Calculated properties

1. CdI2-type VI2 [P-3m1]: r²SCAN FM stabilisation energy with both spin configurations on a common structure -8.9 meV per magnetic atom, Δ(E_AFM − E_FM) per +1% volumetric strain 0.64 meV per magnetic atom, ratio of local moment magnitudes in the ferromagnetic state to those in the antiferromagnetic state 1.02, absolute value of the change in E(↑↓) − E(↑↑) for a volume expansion of 1% 0.64 meV per magnetic atom, absolute volumetric strain at which the two magnetic states would have equal energy 3.5 %
2. RhFeAs4 [#10]: r²SCAN FM stabilisation energy with both spin configurations on a common structure -20.5 meV per magnetic atom, Δ(E_AFM − E_FM) per +1% volumetric strain -4.11 meV per magnetic atom, ratio of local moment magnitudes in the ferromagnetic state to those in the antiferromagnetic state 0.93, relative volume difference between parallel and antiparallel spin alignments (parallel minus antiparallel) -0.50 %
3. Mg3MnNi2 [Fd-3m]: r²SCAN FM stabilisation energy with both spin configurations on a common structure 11.8 meV per magnetic atom, Δ(E_AFM − E_FM) per +1% volumetric strain -0.27 meV per magnetic atom, relative volume difference between parallel and antiparallel spin alignments (parallel minus antiparallel) -0.06 %, ratio of local moment magnitudes in the ferromagnetic state to those in the antiferromagnetic state 1.07
4. ScMnBe4 [P63mc]: r²SCAN FM stabilisation energy with both spin configurations on a common structure -79.7 meV per magnetic atom, Δ(E_AFM − E_FM) per +1% volumetric strain -7.27 meV per magnetic atom, ratio of local moment magnitudes in the ferromagnetic state to those in the antiferromagnetic state 0.99, relative volume difference between parallel and antiparallel spin alignments (parallel minus antiparallel) -1.68 %
5. Zr2NiAl3 [R-3m]: r²SCAN FM stabilisation energy with both spin configurations on a common structure -16.1 meV per magnetic atom, Δ(E_AFM − E_FM) per +1% volumetric strain -0.20 meV per magnetic atom, ratio of local moment magnitudes in the ferromagnetic state to those in the antiferromagnetic state 0.89, relative volume difference between parallel and antiparallel spin alignments (parallel minus antiparallel) -0.07 %
6. Co2MnScSi2 [#31]: r²SCAN FM stabilisation energy with both spin configurations on a common structure 25.1 meV per magnetic atom, Δ(E_AFM − E_FM) per +1% volumetric strain 0.17 meV per magnetic atom, relative volume difference between parallel and antiparallel spin alignments (parallel minus antiparallel) 0.05 %, ratio of local moment magnitudes in the ferromagnetic state to those in the antiferromagnetic state 0.92
7. MgAlCrO4 [P-4m2]: r2SCAN+U FM stabilisation energy with both spin configurations on a common structure -32.6 meV per magnetic atom, Δ(E_AFM − E_FM) per +1% volumetric strain 2.63 meV per magnetic atom, relative volume difference between parallel and antiparallel spin alignments (parallel minus antiparallel) 0.31 %, ratio of local moment magnitudes in the ferromagnetic state to those in the antiferromagnetic state 1.01, relative reduction in E_FM − E_AFM at ΔV/V = +1% 8.1 %, stabilisation energy of antiparallel over parallel spin order on the same fixed structure 33 meV per magnetic atom
8. YFeCo4 [Cmmm]: r²SCAN FM stabilisation energy with both spin configurations on a common structure 187.5 meV per magnetic atom, Δ(E_AFM − E_FM) per +1% volumetric strain 1.13 meV per magnetic atom, ratio of local moment magnitudes in the ferromagnetic state to those in the antiferromagnetic state 1.11
9. V3O4 [#109]: r2SCAN+U FM stabilisation energy with both spin configurations on a common structure -73.5 meV per magnetic atom, Δ(E_AFM − E_FM) per +1% volumetric strain 3.48 meV per magnetic atom, relative volume difference between parallel and antiparallel spin alignments (parallel minus antiparallel) 1.09 %, ratio of local moment magnitudes in the ferromagnetic state to those in the antiferromagnetic state 1.05
10. RhFe7 [#229]: r²SCAN FM stabilisation energy with both spin configurations on a common structure 165.6 meV per magnetic atom, Δ(E_AFM − E_FM) per +1% volumetric strain 0.03 meV per magnetic atom, relative volume difference between parallel and antiparallel spin alignments (parallel minus antiparallel) 0.02 %, ratio of local moment magnitudes in the ferromagnetic state to those in the antiferromagnetic state 1.05
11. AlCuNiMn [#216]: r²SCAN FM stabilisation energy with both spin configurations on a common structure 75.5 meV per magnetic atom, Δ(E_AFM − E_FM) per +1% volumetric strain -0.56 meV per magnetic atom, relative volume difference between parallel and antiparallel spin alignments (parallel minus antiparallel) -0.12 %, ratio of local moment magnitudes in the ferromagnetic state to those in the antiferromagnetic state 1.01
12. RbMnFeF6 [F-43m]: r2SCAN+U FM stabilisation energy with both spin configurations on a common structure -126.8 meV per magnetic atom, Δ(E_AFM − E_FM) per +1% volumetric strain 5.48 meV per magnetic atom, relative volume difference between parallel and antiparallel spin alignments (parallel minus antiparallel) 1.52 %, ratio of local moment magnitudes in the ferromagnetic state to those in the antiferromagnetic state 1.02, relative reduction in E_FM − E_AFM at ΔV/V = +1% 4.3 %, stabilisation energy of antiparallel over parallel spin order on the same fixed structure 127 meV per magnetic atom
13. Ni9Mg2La [#166]: r²SCAN FM stabilisation energy with both spin configurations on a common structure 12.2 meV per magnetic atom, Δ(E_AFM − E_FM) per +1% volumetric strain 0.47 meV per magnetic atom, ratio of local moment magnitudes in the ferromagnetic state to those in the antiferromagnetic state 1.55, relative volume difference between parallel and antiparallel spin alignments (parallel minus antiparallel) 0.30 %
14. cubic perovskite NiAgF3 [#221]: r2SCAN+U FM stabilisation energy with both spin configurations on a common structure -81.2 meV per magnetic atom, Δ(E_AFM − E_FM) per +1% volumetric strain 2.63 meV per magnetic atom, relative volume difference between parallel and antiparallel spin alignments (parallel minus antiparallel) 0.65 %, ratio of local moment magnitudes in the ferromagnetic state to those in the antiferromagnetic state 1.02, relative reduction in E_FM − E_AFM at ΔV/V = +1% 3.2 %, stabilisation energy of antiparallel over parallel spin order on the same fixed structure 81 meV per magnetic atom
15. SrMnO3 [Pm-3m]: r2SCAN+U FM stabilisation energy with both spin configurations on a common structure -77.0 meV per magnetic atom, Δ(E_AFM − E_FM) per +1% volumetric strain 5.66 meV per magnetic atom, relative volume difference between parallel and antiparallel spin alignments (parallel minus antiparallel) 0.88 %, ratio of local moment magnitudes in the ferromagnetic state to those in the antiferromagnetic state 1.03, absolute value of the change in E(↑↓) − E(↑↑) for a volume expansion of 1% 5.66 meV per magnetic atom, absolute volumetric strain at which the two magnetic states would have equal energy 13.2 %
16. K2NiF4-type CoK2F4: r2SCAN+U FM stabilisation energy with both spin configurations on a common structure -36.3 meV per magnetic atom, Δ(E_AFM − E_FM) per +1% volumetric strain 1.07 meV per magnetic atom, ratio of local moment magnitudes in the ferromagnetic state to those in the antiferromagnetic state 1.01, relative volume difference between parallel and antiparallel spin alignments (parallel minus antiparallel) 0.30 %, absolute value of the change in E(↑↓) − E(↑↑) for a volume expansion of 1% 1.07 meV per magnetic atom, absolute volumetric strain at which the two magnetic states would have equal energy 33.6 %